Computed values

Co1 Ni1 Sn1 (Cmcm, orthorhombic) by GGA-PBEsol => formation energy per atom -0.07 eV per atom
1T-TaSe₂ by r²SCAN+D3(BJ) => formation energy per atom -0.90 eV per atom